Calculated properties

We ran r2SCAN meta-GGA on RuZrSi (P6̄2m) and found that its flat-surface solar absorptance is 45 %, its plasmonic quality factor −ε_1/ε_2 at 532 nm is 0.00, its reflectance at 532 nm is 53 %, its daylight transmittance at a film thickness of 10 nm is 17 % and its polarization contrast in reflectance at 532 nm is 4 points.

When HfTaB4 (Immm) is calculated with r2SCAN meta-GGA, the flat-surface solar absorptance is 33 %, the plasmonic quality factor −ε_1/ε_2 at 633 nm is 0.51, the reflectance at 633 nm is 61 %, the polarization contrast in reflectance at 633 nm is 5 points and the intermediate principal plasma energy normalized to the largest is 0.96.

We ran r2SCAN meta-GGA on ScNbNi6 (Pmm2) and found that its flat-surface solar absorptance is 39 %, its plasmonic quality factor −ε_1/ε_2 at 800 nm is 0.00, its reflectance at 800 nm is 59 % and its daylight transmittance at a film thickness of 10 nm is 16 %.

We ran r2SCAN meta-GGA on AlTi₂N (P6₃/mmc) and found that its flat-surface solar absorptance is 47 %, its plasmonic quality factor −ε_1/ε_2 at 633 nm is 0.00, its reflectance at 633 nm is 43 %, its daylight transmittance at a film thickness of 10 nm is 25 %, its polarization contrast in reflectance at 633 nm is 7 points and its intermediate principal plasma energy normalized to the largest is 1.

We ran r2SCAN meta-GGA on PrPdSi3 (I4mm) and found that its flat-surface solar absorptance is 39 %, its plasmonic quality factor −ε_1/ε_2 at 300 nm is 0.50, its reflectance at 300 nm is 58 %, its daylight transmittance at a film thickness of 10 nm is 19 %, its polarization contrast in reflectance at 300 nm is 3 points and its intermediate principal plasma energy normalized to the largest is 1.

When HfMg₂B₆ (P6/mmm) is calculated with r²SCAN+rVV10, the flat-surface solar absorptance is 51 %, the plasmonic quality factor −ε_1/ε_2 at 633 nm is 0.01, the reflectance at 633 nm is 47 % and the polarization contrast in reflectance at 633 nm is 5 points.

When In₆MgCa (P4/mmm) is calculated with r2SCAN meta-GGA, the flat-surface solar absorptance is 15 %, the plasmonic quality factor −ε_1/ε_2 at 532 nm is 2.47, the reflectance at 532 nm is 86 %, the daylight transmittance at a film thickness of 10 nm is 19 % and the polarization contrast in reflectance at 532 nm is 0 points.

We ran r2SCAN meta-GGA on calcium diantimonide (P2₁/m) and found that its flat-surface solar absorptance is 48 %, its plasmonic quality factor −ε_1/ε_2 at 532 nm is 0.00, its reflectance at 532 nm is 55 %, its daylight transmittance at a film thickness of 10 nm is 18 %, its polarization contrast in reflectance at 532 nm is 11 points and its intermediate principal plasma energy normalized to the largest is 0.94.

When BaIn4 (I4/mmm) is calculated with r2SCAN meta-GGA, the flat-surface solar absorptance is 37 %, the plasmonic quality factor −ε_1/ε_2 at 532 nm is 0.22, the reflectance at 532 nm is 62 %, the daylight transmittance at a film thickness of 10 nm is 16 % and the polarization contrast in reflectance at 532 nm is 1 points.

When CdYSb (P4/nmm) is calculated with r2SCAN meta-GGA, the flat-surface solar absorptance is 47 %, the plasmonic quality factor −ε_1/ε_2 at 555 nm is 0.00, the reflectance at 555 nm is 46 %, the daylight transmittance at a film thickness of 10 nm is 27 % and the polarization contrast in reflectance at 555 nm is 6 points.

We ran r2SCAN meta-GGA on GaPtMg₂ (P6₃/mmc) and found that its flat-surface solar absorptance is 42 %, its plasmonic quality factor −ε_1/ε_2 at 800 nm is 0.42, its reflectance at 800 nm is 59 %, its daylight transmittance at a film thickness of 10 nm is 28 % and its polarization contrast in reflectance at 800 nm is 37 points.

We ran r2SCAN meta-GGA on Mg6PdPt (P4/mmm) and found that its flat-surface solar absorptance is 27 %, its plasmonic quality factor −ε_1/ε_2 at 633 nm is 0.09, its reflectance at 633 nm is 42 % and its daylight transmittance at a film thickness of 10 nm is 28 %.